Computed values

VKOF3 (Pnma, no. 62)
functional: r2SCAN+U
rms displacement u_rms of K along [100] at T = 298 K: 0.126 Å
root mean square displacement (RMSD) of K along the crystallographic b axis at 298 K: 0.119 Å
r.m.s. amplitude of thermal vibration of K along the c-axis at T = 298 K: 0.141 Å
rms displacement u_rms of V along [100] at T = 298 K: 0.100 Å
root mean square displacement (RMSD) of V along the crystallographic b axis at 298 K: 0.078 Å
r.m.s. amplitude of thermal vibration of V along the c-axis at T = 298 K: 0.099 Å

OsAc6O12 (R-3, no. 148)
functional: r²SCAN
r.m.s. amplitude of thermal vibration of Ac along the c-axis at T = 298 K: 0.072 Å
root-mean-square displacement of actinium perpendicular to the c axis at 298 K: 0.075 Å
r.m.s. amplitude of thermal vibration of Os along the c-axis at T = 298 K: 0.061 Å
root-mean-square displacement of osmium perpendicular to the c axis at 298 K: 0.065 Å
r.m.s. amplitude of thermal vibration of O along the c-axis at T = 298 K: 0.091 Å
root-mean-square displacement of oxygen perpendicular to the c axis at 298 K: 0.094 Å

Y3Gd5O12 (I212121, no. 24)
functional: r²SCAN
rms displacement u_rms of Gd along [100] at T = 298 K: 0.063 Å
root mean square displacement (RMSD) of Gd along the crystallographic b axis at 298 K: 0.063 Å
r.m.s. amplitude of thermal vibration of Gd along the c-axis at T = 298 K: 0.063 Å
rms displacement u_rms of Y along [100] at T = 298 K: 0.065 Å
root mean square displacement (RMSD) of Y along the crystallographic b axis at 298 K: 0.065 Å
r.m.s. amplitude of thermal vibration of Y along the c-axis at T = 298 K: 0.065 Å

Ba3Si4P6 (P21/m)
functional: r²SCAN
rms displacement u_rms of Ba along [100] at T = 298 K: 0.103 Å
root mean square displacement (RMSD) of Ba along the crystallographic b axis at 298 K: 0.144 Å
r.m.s. amplitude of thermal vibration of Ba along the c-axis at T = 298 K: 0.105 Å
rms displacement u_rms of Si along [100] at T = 298 K: 0.081 Å
root mean square displacement (RMSD) of Si along the crystallographic b axis at 298 K: 0.093 Å
r.m.s. amplitude of thermal vibration of Si along the c-axis at T = 298 K: 0.083 Å

Ga2Mg2Te2S3 (P-3m1, no. 164)
functional: r2SCAN+rVV10
r.m.s. amplitude of thermal vibration of Mg along the c-axis at T = 298 K: 0.120 Å
root-mean-square displacement of magnesium perpendicular to the c axis at 298 K: 0.124 Å
r.m.s. amplitude of thermal vibration of Ga along the c-axis at T = 298 K: 0.117 Å
root-mean-square displacement of gallium perpendicular to the c axis at 298 K: 0.111 Å
r.m.s. amplitude of thermal vibration of Te along the c-axis at T = 298 K: 0.119 Å
root-mean-square displacement of tellurium perpendicular to the c axis at 298 K: 0.105 Å

CuCaP2O7 (P21/c, no. 14)
functional: r²SCAN
rms displacement u_rms of Ca along [100] at T = 298 K: 0.084 Å
root mean square displacement (RMSD) of Ca along the crystallographic b axis at 298 K: 0.094 Å
r.m.s. amplitude of thermal vibration of Ca along the c-axis at T = 298 K: 0.094 Å
rms displacement u_rms of Cu along [100] at T = 298 K: 0.085 Å
root mean square displacement (RMSD) of Cu along the crystallographic b axis at 298 K: 0.076 Å
r.m.s. amplitude of thermal vibration of Cu along the c-axis at T = 298 K: 0.075 Å

LiLa(CO3)2 (C2/c)
functional: r²SCAN
rms displacement u_rms of C along [100] at T = 298 K: 0.081 Å
root mean square displacement (RMSD) of C along the crystallographic b axis at 298 K: 0.088 Å
r.m.s. amplitude of thermal vibration of C along the c-axis at T = 298 K: 0.087 Å
rms displacement u_rms of O along [100] at T = 298 K: 0.107 Å
root mean square displacement (RMSD) of O along the crystallographic b axis at 298 K: 0.108 Å
r.m.s. amplitude of thermal vibration of O along the c-axis at T = 298 K: 0.116 Å

KCsSiSeS2 (C2/m, no. 12)
functional: r2SCAN+rVV10
rms displacement u_rms of S along [100] at T = 298 K: 0.162 Å
root mean square displacement (RMSD) of S along the crystallographic b axis at 298 K: 0.140 Å
r.m.s. amplitude of thermal vibration of S along the c-axis at T = 298 K: 0.180 Å